| Compound | Functional | Remark | Energy change of the surface reaction, each species adsorbed on its own [eV] |
|---|---|---|---|
| MoO₂(CH₃)F(a) → MoO₂F(a) + CH₃(a) on the molybdenum (110) surface | r²SCAN+rVV10//rev-vdW-DF2 | this method puts whole depositions too far uphill | -0.58 |